First-principles data

- ErWO4Br (space group P-1): r²SCAN shifted to the HSE06 gap static index of refraction (electronic only) 1.96, ε_∞ 3.84, real refractive index (589 nm) 2.00, Δn (long-wavelength limit) 0.098, birefringence value (Δn) at λ = 589 nm 0.107, Abbe number 31
- LaAc5P6 (space group C2/m): r²SCAN+rVV10 shifted to the HSE06 gap static index of refraction (electronic only) 3.66, ε_∞ 13.4, real refractive index (589 nm) 3.02, Δn (long-wavelength limit) 0.007, birefringence value (Δn) at λ = 589 nm 0.004, direct absorption onset at α = 1 μm⁻¹ 0.67 eV
- Na5Nd4Ge4O16F (space group I-4): r²SCAN shifted to the HSE06 gap static index of refraction (electronic only) 1.76, ε_∞ 3.09, real refractive index (589 nm) 1.78, Δn (long-wavelength limit) 0.006, birefringence value (Δn) at λ = 589 nm 0.006, Abbe number 48
- KNiFe(PO4)2 (space group P21/c): r²SCAN+U shifted to the HSE06 gap static index of refraction (electronic only) 1.72, ε_∞ 2.96, real refractive index (589 nm) 1.76, Δn (long-wavelength limit) 0.047, birefringence value (Δn) at λ = 589 nm 0.061, Abbe number 25
- KBa4Cl10 (space group C2/m): r²SCAN+rVV10 shifted to the HSE06 gap static index of refraction (electronic only) 1.82, ε_∞ 3.33, Δn (long-wavelength limit) 0.403, birefringence value (Δn) at λ = 589 nm 3.638, direct absorption onset at α = 1 μm⁻¹ 2.09 eV, computed energy difference ΔE (absorption onset minus band gap) 0.24 eV
- AcInO2Se (space group P21/m): r²SCAN shifted to the HSE06 gap static index of refraction (electronic only) 2.10, ε_∞ 4.39, real refractive index (589 nm) 2.18, Δn (long-wavelength limit) 0.177, birefringence value (Δn) at λ = 589 nm 0.204, direct absorption onset at α = 1 μm⁻¹ 2.87 eV
- LaInS2 (space group R3m): r²SCAN+rVV10 shifted to the HSE06 gap static index of refraction (electronic only) 2.72, ε_∞ 7.41, real refractive index (589 nm) 3.09, Δn (long-wavelength limit) 0.114, birefringence value (Δn) at λ = 589 nm 0.240, direct absorption onset at α = 1 μm⁻¹ 2.60 eV
- K3MgCd2Cl9 (space group P-3m1): r²SCAN+rVV10 shifted to the HSE06 gap static index of refraction (electronic only) 1.71, ε_∞ 2.92, real refractive index (589 nm) 1.73, Δn (long-wavelength limit) 0.000, birefringence value (Δn) at λ = 589 nm 0.001, Abbe number 38
- Mg3BN3 (magnesium boronitride) (space group P63/mmc): r²SCAN shifted to the HSE06 gap static index of refraction (electronic only) 1.93, ε_∞ 3.71, real refractive index (589 nm) 1.98, Δn (long-wavelength limit) 0.240, birefringence value (Δn) at λ = 589 nm 0.251, direct absorption onset at α = 1 μm⁻¹ 2.65 eV
- Mg2RhH5 (space group P4/nmm): r²SCAN shifted to the HSE06 gap static index of refraction (electronic only) 2.54, ε_∞ 6.45, real refractive index (589 nm) 2.85, Δn (long-wavelength limit) 0.290, birefringence value (Δn) at λ = 589 nm 0.581, direct absorption onset at α = 1 μm⁻¹ 2.52 eV
- Y(OH)2I (space group P21/m): r²SCAN+rVV10 shifted to the HSE06 gap static index of refraction (electronic only) 2.04, ε_∞ 4.15, real refractive index (589 nm) 2.09, Δn (long-wavelength limit) 0.115, birefringence value (Δn) at λ = 589 nm 0.123, Abbe number 25
- FrIn5S8 (space group C2/m): r²SCAN shifted to the HSE06 gap static index of refraction (electronic only) 2.52, ε_∞ 6.38, real refractive index (589 nm) 2.74, Δn (long-wavelength limit) 0.017, birefringence value (Δn) at λ = 589 nm 0.042, direct absorption onset at α = 1 μm⁻¹ 2.61 eV
- Cs2HfAt6 (space group Fm-3m): r²SCAN+rVV10 shifted to the HSE06 gap static index of refraction (electronic only) 2.24, ε_∞ 5.02, real refractive index (589 nm) 2.46, direct absorption onset at α = 1 μm⁻¹ 2.70 eV, computed energy difference ΔE (absorption onset minus band gap) 0.14 eV, direct absorption onset at α = 10 μm⁻¹ 2.91 eV
- LaBrClF (space group R3m): r²SCAN+rVV10 shifted to the HSE06 gap static index of refraction (electronic only) 1.82, ε_∞ 3.31, real refractive index (589 nm) 1.85, Δn (long-wavelength limit) 0.026, birefringence value (Δn) at λ = 589 nm 0.026, Abbe number 37
- Nd3Tb(PO4)4 (space group Cm): r²SCAN shifted to the HSE06 gap static index of refraction (electronic only) 1.74, ε_∞ 3.02, real refractive index (589 nm) 1.75, Δn (long-wavelength limit) 0.084, birefringence value (Δn) at λ = 589 nm 0.087, Abbe number 68
- Rb2GaAs2 (space group P21/c): r²SCAN+rVV10 shifted to the HSE06 gap static index of refraction (electronic only) 2.50, ε_∞ 6.26, real refractive index (589 nm) 3.08, Δn (long-wavelength limit) 0.692, birefringence value (Δn) at λ = 589 nm 1.491, direct absorption onset at α = 1 μm⁻¹ 1.77 eV
- AlAsS4 (space group P-42c): r²SCAN+rVV10 shifted to the HSE06 gap static index of refraction (electronic only) 2.23, ε_∞ 4.99, real refractive index (589 nm) 2.34, Δn (long-wavelength limit) 0.059, birefringence value (Δn) at λ = 589 nm 0.048, Abbe number 14
- Rb2NbCl5F (space group I4mm): r²SCAN+rVV10 shifted to the HSE06 gap static index of refraction (electronic only) 1.75, ε_∞ 3.07, real refractive index (589 nm) 1.80, Δn (long-wavelength limit) 0.017, birefringence value (Δn) at λ = 589 nm 0.022, direct absorption onset at α = 1 μm⁻¹ 3.11 eV
- LaNbPt2Sn2 (space group Pmn21): r²SCAN shifted to the HSE06 gap static index of refraction (electronic only) 4.46, ε_∞ 19.9, real refractive index (589 nm) 5.41, Δn (long-wavelength limit) 0.125, birefringence value (Δn) at λ = 589 nm 0.374, direct absorption onset at α = 1 μm⁻¹ 1.13 eV
- Ga2AtBr (space group C2/m): r²SCAN+rVV10 shifted to the HSE06 gap static index of refraction (electronic only) 2.71, ε_∞ 7.37, real refractive index (589 nm) 2.29, Δn (long-wavelength limit) 0.922, birefringence value (Δn) at λ = 589 nm 0.360, direct absorption onset at α = 1 μm⁻¹ 1.17 eV
- CaFeSi2O6 (space group P-1): r²SCAN+U shifted to the HSE06 gap static index of refraction (electronic only) 1.70, ε_∞ 2.87, real refractive index (589 nm) 1.71, Δn (long-wavelength limit) 0.015, birefringence value (Δn) at λ = 589 nm 0.016, Abbe number 56; vs observed: CaFeSi2O6 (hedenbergite, C2/c): refractive index = 1.73 (at 589 nm, single value), size of the birefringence = 0.025 (single crystal, at 589 nm, natural mineral, gamma minus alpha)
- La3AuSnSe7 (space group P63): r²SCAN+rVV10 shifted to the HSE06 gap static index of refraction (electronic only) 2.85, ε_∞ 8.13, real refractive index (589 nm) 3.18, Δn (long-wavelength limit) 0.078, birefringence value (Δn) at λ = 589 nm 0.091, direct absorption onset at α = 1 μm⁻¹ 2.48 eV
- C6H12Cl2CuN4O4 (space group P21/c): r²SCAN+rVV10 shifted to the HSE06 gap static index of refraction (electronic only) 1.64, ε_∞ 2.69, real refractive index (589 nm) 1.66, Δn (long-wavelength limit) 0.208, birefringence value (Δn) at λ = 589 nm 0.222, Abbe number 49
- C15H12AuNO2 (space group P-1): r²SCAN+rVV10 shifted to the HSE06 gap static index of refraction (electronic only) 1.90, ε_∞ 3.60, real refractive index (589 nm) 1.98, Δn (long-wavelength limit) 0.502, birefringence value (Δn) at λ = 589 nm 0.586, Abbe number 13